O impurity in a Σ3 [1-10](112) symmetric tilt boundary of FCC Ir, interstitially segregated, 2.76 solute atoms per square nanometre
functional: r2SCAN meta-GGA
shortest O-Ir distance: 1.90 Å
Bader charge of the O solute: -0.90 e
expansion normal to the boundary, relative to the clean one: 0.21 Å